[AM05] Hf2V2C3 in C2/m: DOS near EF (about ±0.4 eV) = 0.421 states/eV per atom
[r2SCAN+D3(BJ)] CuV3 in Cmmm: average volume per atom = 12.5 A^3/atom
[GGA-PBEsol] Ge7S2Se3Te2 in Cm: theoretical occupied-unoccupied gap = 0.116 eV
[HSE06 hybrid DFT] Ni2Au3CuSn6 in P-31m, Ag substituting for Au (next to 2 Ni and 6 Sn), 1 in 9: DOS near EF (about ±0.4 eV) = 0.321 states/eV per atom
[GGA-PBEsol] C3W4 in I4/mmm, neutral v(W) (4-fold site), 35-atom cell, C-rich: E_f = 1.71 eV
[r2SCAN meta-GGA] C4Ti2VW, (11-20)-oriented film, about 8 Å thick, with Hf for the outermost Ti: DOS near EF (about ±0.2 eV) = 0.318 states/eV per atom
[r2SCAN meta-GGA] Sc5Ag4Zn in P4/mmm, (110) surface, 4.8 Å film: average nearest-neighbor distance = 2.782 Å, film thickness t from the outermost nuclear positions = 2.428 Å, min. internuclear distance = 2.768 Å
[HSE06 hybrid DFT] Sr2Zn7Al in C222, Ca substituting for Sr, 1 in 6: DOS near EF (about ±0.4 eV) = 0.406 states/eV per atom
[HSE12s+SOC] TaTiW2 in F-43m, (110) face, 9.0 Å film: work function Φ = 4.80 eV
[r2SCAN meta-GGA] MgPb4S5 in I4: average volume per atom = 25.2 A^3/atom
[r2SCAN meta-GGA] AlCa2Ni4Si3 in P-4m2, neutral Si(Ni) (site 1 of 3), 30-atom cell, from the pure elements: E_f = 0.50 eV
[GGA-PBEsol] C5Hf4V in I4/mmm, neutral Va(Hf) (site 2 of 2), 50-atom cell: DOS near EF (about ±0.4 eV) = 0.319 states/eV per atom
[r2SCAN meta-GGA] MgPtZr2 in P4mm, (110) face, 9.4 Å film: DOS near EF (about ±0.2 eV) = 0.779 states/eV per atom
[GGA-PBEsol] AlAs4Ga4Sb in R3m: theoretical electronic band gap = 0.00 eV
[HSE06 hybrid DFT] O8SnZr3 in Immm: average volume per atom = 12.6 A^3/atom
[GGA-PBEsol] GeS, N(S) in a sheet, 11.1% N (remark: doubtful: a missing or small moment may come from starting with too little spin, or none): DOS near EF (about ±0.4 eV) = 0.236 states/eV per atom